F4NiSr(010) surface (space group Cmc2_1), 21.5 Å slab
functional: PBEsol
remark: not the ground state
electron affinity: 4.8 eV

La8Sb5Te (space group I-4), neutral Sb-site vacancy (site 2 of 2), 28 atoms per supercell
functional: PBEsol
density of states within about 0.4 eV of the Fermi level: 1.003 states/eV per atom

Ge4NbNi3Ti4 (space group Pm), neutral Ni-on-Ti antisite (next to 5 Ge), 24 atoms per supercell
functional: PBEsol
density of states within about 0.4 eV of the Fermi level: 0.750 states/eV per atom

CdHg3Se4 (space group Pmn21), Te substituting for Se (site 1 of 3), 1 in 16
functional: PBEsol
substitution energy: 0.2 eV

AuLa4Ru (space group C2/c)
functional: PBEsol
lowest optical phonon at the zone centre (negative if imaginary): 35.78 cm⁻¹

L21 AlCo2Ti, Hf dopant on a Co site, site fraction 1/16
functional: r²SCAN
remark: doubtful
density of states within about 0.4 eV of the Fermi level: 0.367 states/eV per atom
spin polarisation near the Fermi level: 63.85 %
net spin moment of the cell: 9 μB
largest spin moment on one atom: 1.158 μB

ramsdellite TiO2 (space group Pnma), Na substituting for Ti, 1 in 8
functional: PBEsol
net spin moment of the cell: 3 μB
largest spin moment on one atom: 0.905 μB

MgSb2Sr2(010) surface (space group Cmc2_1), 8.8 Å slab
functional: r²SCAN
electron affinity: 2.0 eV

VPd14Ga (space group P4/mmm), neutral Pd vacancy (site 5 of 5), 32-atom cell, from the pure elements
functional: r²SCAN
formation energy: 1.2 eV

Al4Co (space group I4/mmm)
functional: HISS
density of states within about 0.4 eV of the Fermi level: 0.303 states/eV per atom

Pb3Sn (space group I-42d)
functional: HSE06
calculated band gap: 0.0 eV

K2Po (space group Fm-3m)
functional: PBEsol
calculated smallest direct gap: 1.672 eV

MnPt2Sn4 (space group R-3m)
functional: r²SCAN
net magnetic moment: 0.6 μB/atom

Pd8Pt2Sn (space group P-1)
functional: r²SCAN+SOC
density of states within about 0.4 eV of the Fermi level: 1.065 states/eV per atom

AsLa8S3Te4 (space group R-3m)
functional: LDA
density of states within about 0.4 eV of the Fermi level: 0.430 states/eV per atom

CaCu2O3 (space group Pmmn), Ga dopant on a Cu site, site fraction 1/16
functional: HSE06
remark: doubtful: it includes the strain energy of another functional's geometry
substitution energy: -3.0 eV

AgCuGeHgSe4 (space group I-4), neutral Ag-on-Ge antisite, relative to the pure elements, supercell of 32 atoms
functional: HSE06
remark: doubtful: it includes the strain energy of another functional's geometry
formation energy: 2.8 eV

HoB12 (space group Fm-3m), (001) surface, 3.7 Å film
functional: HSE06
calculated band gap: 0.0 eV
experiment: bulk HoB12 (Fm-3m): band gap 0 eV (metallic, no gap)

Ca12O4Si3Sn (space group Im-3m)
functional: PBEsol
shear modulus (Hill average): 52.01 GPa
Young's modulus (Hill average): 122.8 GPa
highest zone-centre vibration of the computed cell: 383.6 cm⁻¹
Poisson's ratio (Hill average): 0.180
longitudinal speed of sound in a polycrystal: 6.662 km/s
transverse speed of sound in a polycrystal: 4.160 km/s

MgTe3Zn2(010) surface (space group Cmc2_1), 11.4 Å slab
functional: HISS
remark: doubtful: it includes the strain energy of another functional's geometry
surface energy: 0.4 J/m2

Br6Fr2ScTl (space group Fm-3m), I dopant on a Br site, site fraction 1/24
functional: r²SCAN+rVV10+SOC
substitution energy: 0.6 eV

AlCoLiTa (space group F-43m)
functional: PBEsol
remark: without LO-TO splitting
highest zone-center phonon frequency: 510 cm-1

HfSi4Ti(110) surface (space group Pmma), 7.6 Å slab
functional: LDA
remark: doubtful: it includes the strain energy of another functional's geometry
surface energy: 2.0 J/m2

Ba2Cu2HfS5 (space group C2/m), (010) surface, 5.8 Å film
functional: r²SCAN
work function: 4.0 eV

Bi3Hf4Sb5 (space group Fmm2)
functional: r²SCAN+SOC
remark: doubtful
density of states within about 0.4 eV of the Fermi level: 0.327 states/eV per atom

InS (space group Pnnm), Ga dopant on an In site, site fraction 1/16
functional: PBEsol
remark: doubtful: it relaxed to a cell whose proportions differ from the given one's by over 8%
substitution energy: 0.0 eV

Nb2O6Sc(010) surface (space group P2_1/c), 9.5 Å slab
functional: HSE06
remark: doubtful: it includes the strain energy of another functional's geometry
surface energy: 0.8 J/m2

CdZn7O8 (space group Pmm2), neutral Zn vacancy (site 4 of 4), 32-atom cell
functional: CAM-B3LYP
remark: doubtful
calculated widest gap near the Fermi level: 2.362 eV

BaFe2Se4 (space group I4/m), (100) surface, 3.8 Å film
functional: PBEsol
remark: doubtful: the cells may be in different spin or electronic states, so their differences needn't come from the stated change
work function: 4.4 eV

AsK2Pb2Sb(11-20) surface (space group P3m1), 4.4 Å slab
functional: LDA
electron affinity: 2.1 eV

Ti3W (space group Cmcm), neutral W-site vacancy, 32 atoms per supercell
functional: PBEsol
density of states within about 0.4 eV of the Fermi level: 1.412 states/eV per atom

CuNiPd(110) surface (space group I4mm), 3.7 Å slab
functional: PBEsol
surface energy: 2.0 J/m2